Task: estimate the r2SCAN+rVV10//rev-vdW-DF2 result for the decomposition of surface-bound MoOCl3 to surface-bound MoCl3 and O on Mo(110) already carrying 10.7 O adatoms per nm² (periodic surface cell of 1.12 square nanometres) (remark: the same calculation in rev-vdW-DF2 missed its lab check on clean surfaces' barriers; the layer rearranges into a higher form than its reference, and a lower one may exist; an adsorbed state may be short-lived; it may split as it lands; a ligand has nearly left the adsorbed molecule; the layer has a lower arrangement that the search missed; the barrier may be far too high, as the path may not begin at the reactant's lowest pose; only an estimate, as no saddle converged).
Answer: transition-state energy relative to the adsorbed reactant 1.81 eV

Q: What does rev-vdW-DF2 give for the splitting of adsorbed O2 into 2 adsorbed oxygen atoms on the iridium (211) surface carrying 1.6 cyclopentadienyl groups per square nanometer (periodic surface cell of 1.82 square nanometres) (remark: this method missed its lab check on clean surfaces' barriers)?
A: The transition-state energy relative to the adsorbed reactant is 0.01 eV and the activation barrier for the back reaction starting from separately adsorbed products is 2.62 eV.